ordered Si0.5Ge0.5 (Imm2), Bi replacing Ge (Bi(Ge)), 1 out of 16 by PBE (remark: doubtful: it includes the strain energy of another functional's geometry) → substitution energy 1.28 eV
HfSnSe4 (hafnium tin selenide) (P-3m1), Cl replacing Se (Cl(Se)) (next to 3 Hf), 1 out of 16 by WC (remark: doubtful: it includes the strain energy of another functional's geometry) → substitution energy -0.70 eV
InBr (indium bromide) (Cmcm), Cd replacing In (Cd(In)), 1 out of 12 by PBEsol (remark: doubtful) → substitution energy 0.70 eV
ordered Ge0.75Si0.25 (R3m), Sb replacing Ge (Sb(Ge)) (next to 1 Ge and 3 Si), 1 out of 21 by r2SCAN (remark: doubtful) → substitution energy 1.11 eV
GeSi2 (P1), Co replacing Si (Co(Si)) (site 2 of 8), 1 out of 16 by PET-OMat-S (machine-learned potential) → substitution energy 1.70 eV
Ge6SiC (P3m1), Sn substituting for Ge (site 5 of 6), 1 in 24 by MACE-MPA-0 (machine-learned potential) → substitution energy 0.54 eV
Janus SnSSe (P3m1), Br substituting for S, 1 in 9 by r2SCAN+rVV10 (remark: doubtful: it includes the strain energy of another functional's geometry) → substitution energy -0.06 eV
AsSiTa (P4/nmm), Hf replacing Ta (Hf(Ta)), 1 out of 8 by PET-OMat-S (machine-learned potential) → substitution energy -0.59 eV
Hf4S2Se3Te3 (P3m1), Ta replacing Hf (Ta(Hf)) (site 3 of 4), 1 out of 12 by r2SCAN+D3(BJ) → substitution energy 2.14 eV
C4NbSi3 (P3m1), vanadium replacing Nb, 1 out of 4 by MS2 (remark: doubtful: it includes the strain energy of another functional's geometry) → substitution energy -0.68 eV
BC2Hf2Zr (P3m1), Ta replacing Zr (Ta(Zr)), 1 out of 4 by PBE → substitution energy -0.22 eV
CGeSi2 (P3m1), P replacing Ge (P(Ge)), 1 out of 9 by r2SCAN → substitution energy -0.74 eV
W-Mo compound WMo2 (C2/m), Mn replacing Mo (Mn(Mo)) (next to 4 Mo and 4 W), 1 out of 24 by PET-OMat-S (machine-learned potential) → substitution energy 0.57 eV
ordered Ba0.5Sr0.5F2 (R-3m), Ca replacing Sr (Ca(Sr)), 1 out of 4 by PBE → substitution energy 0.34 eV
Ga3As2Bi (P1), Ge substituting for Ga (site 5 of 6), 1 in 12 by PBE (remark: doubtful) → substitution energy 0.67 eV
CLaLi3Se (Cm), P replacing Se (P(Se)), 1 out of 4 by vdW-DF-cx (remark: doubtful: it includes the strain energy of another functional's geometry) → substitution energy 1.94 eV
AcN (actinium nitride) (P63mc), Hf replacing Ac (Hf(Ac)), 1 out of 18 by r2SCAN → substitution energy -1.12 eV
Ir-Pt-Cu-Al compound Ir2PtCu2Al3 (Cmm2), Zn replacing Pt (Zn(Pt)), 1 out of 4 by PBE → substitution energy 0.21 eV
hexagonal Na3Sb (P63/mmc), Ca replacing Na (Ca(Na)) (11-fold site), 1 out of 18 by RPBE (remark: doubtful: it includes the strain energy of another functional's geometry) → substitution energy 0.06 eV
ordered Sc0.875In0.125N (C2/m), Hf replacing Sc (Hf(Sc)) (site 4 of 4), 1 out of 21 by r2SCAN+D3(BJ) (remark: doubtful) → substitution energy -0.08 eV
LuO7ScSi2 (C2), Cd replacing Sc (Cd(Sc)), 1 out of 4 by PBEsol (remark: doubtful: it includes the strain energy of another functional's geometry) → substitution energy 8.59 eV
Ta4As3P (C2), Sb substituting for As (site 2 of 2), 1 in 12 by PET-OMAD-S (machine-learned potential) → substitution energy 1.59 eV
TaNbSSe3 (P3m1), Lu substituting for Ta, 1 in 4 by vdW-DF-cx (remark: doubtful: it includes the strain energy of another functional's geometry) → substitution energy -0.72 eV
ordered Mg0.625Zn0.375O (P-1), Ga replacing Zn (Ga(Zn)) (site 2 of 2), 1 out of 6 by PBE+D3 (remark: doubtful: it includes the strain energy of another functional's geometry) → substitution energy 1.14 eV